First-principles data

Formula; System; Functional; Remark; Shortest Cl-Ni distance (adsorbate Cl, surface Ni) [Å]; Shortest Cl-Si distance (adsorbate Cl, surface Si) [Å]
Cl* on Ni-terminated delta-Ni2Si(100), axes b < a < c, pre-covered by 5.7 SiCl*/nm²; in-plane cell area 1.05 nm²; rev-vdW-DF2; the layer rearranges into a higher form than its reference, and a lower one may exist; 2.27; 2.30